Calculated properties

DD-r2SCANH with spin-orbit coupling predicts that Bi₂P₄O₁₃ (space group C2/c) has a computed E_g of 7.04 eV.

r2SCAN gives Ag8V7TcF48 (space group P-1) a computed E_g of 0.22 eV.